[DFT-r2SCAN] Sr3Ni2Sn3 (C2/m, monoclinic): ε2 at 0.5 eV excluding the intraband (Drude) term = 67, ε2 at 0.75 eV excluding the intraband (Drude) term = 40, ε2 at 1 eV excluding the intraband (Drude) term = 28, ε2 at 1.25 eV excluding the intraband (Drude) term = 24, ε2 at 1.5 eV excluding the intraband (Drude) term = 16, ε2 at 2 eV excluding the intraband (Drude) term = 11
[DFT-r2SCAN] Sc2Zn3Al (P63/mmc, hexagonal): ε2 at 0.5 eV excluding the intraband (Drude) term = 87, ε2 at 0.75 eV excluding the intraband (Drude) term = 58, ε2 at 1 eV excluding the intraband (Drude) term = 32, ε2 at 1.25 eV excluding the intraband (Drude) term = 29, ε2 at 1.5 eV excluding the intraband (Drude) term = 22, ε2 at 2 eV excluding the intraband (Drude) term = 16
[DFT-r2SCAN] Sr3NiGa10 (Pmmm): ε2 at 0.5 eV excluding the intraband (Drude) term = 55, ε2 at 0.75 eV excluding the intraband (Drude) term = 35, ε2 at 1 eV excluding the intraband (Drude) term = 27, ε2 at 1.25 eV excluding the intraband (Drude) term = 22, ε2 at 1.5 eV excluding the intraband (Drude) term = 20, ε2 at 2 eV excluding the intraband (Drude) term = 20
[DFT-r2SCAN] LaRh2Sn2 (P4/nmm): ε2 at 3 eV excluding the intraband (Drude) term = 8.4, ε2 at 5 eV excluding the intraband (Drude) term = 7.3
[DFT-r2SCAN] TiPdZn2 (F-43m): ε2 at 3 eV excluding the intraband (Drude) term = 13, ε2 at 5 eV excluding the intraband (Drude) term = 10
[DFT-r2SCAN] Sc6Ge2AsTe3 (C2/m): ε2 at 0.5 eV excluding the intraband (Drude) term = 0.81, ε2 at 0.75 eV excluding the intraband (Drude) term = 2.4, ε2 at 1 eV excluding the intraband (Drude) term = 6.6, ε2 at 1.25 eV excluding the intraband (Drude) term = 12, ε2 at 1.5 eV excluding the intraband (Drude) term = 15, ε2 at 2 eV excluding the intraband (Drude) term = 13
[DFT-r2SCAN] LaPd4Cu2 (I4/mmm): ε2 at 0.5 eV excluding the intraband (Drude) term = 59, ε2 at 0.75 eV excluding the intraband (Drude) term = 41, ε2 at 1 eV excluding the intraband (Drude) term = 37, ε2 at 1.25 eV excluding the intraband (Drude) term = 30, ε2 at 1.5 eV excluding the intraband (Drude) term = 23, ε2 at 2 eV excluding the intraband (Drude) term = 19
[DFT-r2SCAN] Fe5Pt4 (I4/mmm, tetragonal): ε2 at 3 eV excluding the intraband (Drude) term = 19, ε2 at 5 eV excluding the intraband (Drude) term = 6.4
[DFT-r2SCAN] Ta2NbPt (P42/mmc, tetragonal): ε2 at 0.5 eV excluding the intraband (Drude) term = 92, ε2 at 0.75 eV excluding the intraband (Drude) term = 69, ε2 at 1 eV excluding the intraband (Drude) term = 53, ε2 at 1.25 eV excluding the intraband (Drude) term = 44, ε2 at 1.5 eV excluding the intraband (Drude) term = 42, ε2 at 2 eV excluding the intraband (Drude) term = 36
[DFT-r2SCAN] SrAg2Zn4 (I4/mmm, tetragonal): ε2 at 0.5 eV excluding the intraband (Drude) term = 81, ε2 at 0.75 eV excluding the intraband (Drude) term = 47, ε2 at 1 eV excluding the intraband (Drude) term = 34, ε2 at 1.25 eV excluding the intraband (Drude) term = 31, ε2 at 1.5 eV excluding the intraband (Drude) term = 18, ε2 at 2 eV excluding the intraband (Drude) term = 14
[DFT-r2SCAN] In7Ga4 (P-6m2): ε2 at 0.5 eV excluding the intraband (Drude) term = 279, ε2 at 0.75 eV excluding the intraband (Drude) term = 129, ε2 at 1 eV excluding the intraband (Drude) term = 77, ε2 at 1.25 eV excluding the intraband (Drude) term = 51, ε2 at 1.5 eV excluding the intraband (Drude) term = 39, ε2 at 2 eV excluding the intraband (Drude) term = 21
[DFT-r2SCAN] ZrTa2 (P63/mmc, hexagonal): ε2 at 0.5 eV excluding the intraband (Drude) term = 114, ε2 at 0.75 eV excluding the intraband (Drude) term = 57, ε2 at 1 eV excluding the intraband (Drude) term = 41, ε2 at 1.25 eV excluding the intraband (Drude) term = 39, ε2 at 1.5 eV excluding the intraband (Drude) term = 27, ε2 at 2 eV excluding the intraband (Drude) term = 29
[DFT-r2SCAN] Co2MoAl (P4/mmm): ε2 at 3 eV excluding the intraband (Drude) term = 25, ε2 at 5 eV excluding the intraband (Drude) term = 11
[DFT-r2SCAN] Ag4Te2S (C2/m, monoclinic): ε2 at 3 eV excluding the intraband (Drude) term = 8.1, ε2 at 5 eV excluding the intraband (Drude) term = 8.1
[DFT-r2SCAN] Y6P2TeS3 (C2/m): ε2 at 3 eV excluding the intraband (Drude) term = 3.5, ε2 at 5 eV excluding the intraband (Drude) term = 7.0
[DFT-r2SCAN] Y3Au3Zn8 (C2/m): ε2 at 3 eV excluding the intraband (Drude) term = 9.7, ε2 at 5 eV excluding the intraband (Drude) term = 8.5
[DFT-r2SCAN] ZrNbRu2 (P4/mmm, tetragonal): ε2 at 3 eV excluding the intraband (Drude) term = 28, ε2 at 5 eV excluding the intraband (Drude) term = 16
[DFT-r2SCAN] ScZr3Pt2 (Pmc21, orthorhombic): ε2 at 3 eV excluding the intraband (Drude) term = 14, ε2 at 5 eV excluding the intraband (Drude) term = 13
[r2SCAN+rVV10] Sn3AsSe2 (C2/c): ε2 at 0.5 eV excluding the intraband (Drude) term = 45, ε2 at 0.75 eV excluding the intraband (Drude) term = 19, ε2 at 1 eV excluding the intraband (Drude) term = 6.7, ε2 at 1.25 eV excluding the intraband (Drude) term = 12, ε2 at 1.5 eV excluding the intraband (Drude) term = 24, ε2 at 2 eV excluding the intraband (Drude) term = 53
[DFT-r2SCAN] AgPtBr2F4 (C2/m, monoclinic): ε2 at 0.5 eV excluding the intraband (Drude) term = 10, ε2 at 0.75 eV excluding the intraband (Drude) term = 2.8, ε2 at 1 eV excluding the intraband (Drude) term = 0.52, ε2 at 1.25 eV excluding the intraband (Drude) term = 0.25, ε2 at 1.5 eV excluding the intraband (Drude) term = 1.2, ε2 at 2 eV excluding the intraband (Drude) term = 2.7
[DFT-r2SCAN] Hf2Ni3Al (P63/mmc, hexagonal): ε2 at 3 eV excluding the intraband (Drude) term = 14, ε2 at 5 eV excluding the intraband (Drude) term = 7.9
[DFT-r2SCAN] U2Ni21B6 (Fm-3m, cubic): ε2 at 3 eV excluding the intraband (Drude) term = 15, ε2 at 5 eV excluding the intraband (Drude) term = 8.2
[r2SCAN+rVV10] Ba2PdS3 (Immm, orthorhombic): ε2 at 3 eV excluding the intraband (Drude) term = 3.5, ε2 at 5 eV excluding the intraband (Drude) term = 3.2
[DFT-r2SCAN] YCuGa (C2/m, monoclinic): ε2 at 3 eV excluding the intraband (Drude) term = 8.7, ε2 at 5 eV excluding the intraband (Drude) term = 9.0
[DFT-r2SCAN] Sr6Sn2Si (P-62m): ε2 at 0.5 eV excluding the intraband (Drude) term = 4.6, ε2 at 0.75 eV excluding the intraband (Drude) term = 2.7, ε2 at 1 eV excluding the intraband (Drude) term = 3.6, ε2 at 1.25 eV excluding the intraband (Drude) term = 7.8, ε2 at 1.5 eV excluding the intraband (Drude) term = 12, ε2 at 2 eV excluding the intraband (Drude) term = 19
[DFT-r2SCAN] BaYCo4P4 (P4/mmm, tetragonal): ε2 at 0.5 eV excluding the intraband (Drude) term = 34, ε2 at 0.75 eV excluding the intraband (Drude) term = 34, ε2 at 1 eV excluding the intraband (Drude) term = 29, ε2 at 1.25 eV excluding the intraband (Drude) term = 19, ε2 at 1.5 eV excluding the intraband (Drude) term = 14, ε2 at 2 eV excluding the intraband (Drude) term = 12
[DFT-r2SCAN] Ba2RhZn3Sn4 (P-4m2, tetragonal): ε2 at 0.5 eV excluding the intraband (Drude) term = 48, ε2 at 0.75 eV excluding the intraband (Drude) term = 46, ε2 at 1 eV excluding the intraband (Drude) term = 36, ε2 at 1.25 eV excluding the intraband (Drude) term = 20, ε2 at 1.5 eV excluding the intraband (Drude) term = 18, ε2 at 2 eV excluding the intraband (Drude) term = 17
[DFT-r2SCAN] ordered ScMg1.5Zn1.5 (R3m, rhombohedral): ε2 at 3 eV excluding the intraband (Drude) term = 14, ε2 at 5 eV excluding the intraband (Drude) term = 7.2
[DFT-r2SCAN] Sc2Rh2Ga (Immm, orthorhombic): ε2 at 0.5 eV excluding the intraband (Drude) term = 85, ε2 at 0.75 eV excluding the intraband (Drude) term = 38, ε2 at 1 eV excluding the intraband (Drude) term = 19, ε2 at 1.25 eV excluding the intraband (Drude) term = 14, ε2 at 1.5 eV excluding the intraband (Drude) term = 15, ε2 at 2 eV excluding the intraband (Drude) term = 15
[DFT-r2SCAN] Mg4Pt2In3 (C2/m): ε2 at 3 eV excluding the intraband (Drude) term = 12, ε2 at 5 eV excluding the intraband (Drude) term = 4.8
[DFT-r2SCAN] Sr2RuTaO6 (Fm-3m, cubic): ε2 at 3 eV excluding the intraband (Drude) term = 4.0, ε2 at 5 eV excluding the intraband (Drude) term = 0.34
[DFT-r2SCAN] Mg2AgGa2 (P4/mbm): ε2 at 0.5 eV excluding the intraband (Drude) term = 19, ε2 at 0.75 eV excluding the intraband (Drude) term = 14, ε2 at 1 eV excluding the intraband (Drude) term = 31, ε2 at 1.25 eV excluding the intraband (Drude) term = 32, ε2 at 1.5 eV excluding the intraband (Drude) term = 45, ε2 at 2 eV excluding the intraband (Drude) term = 30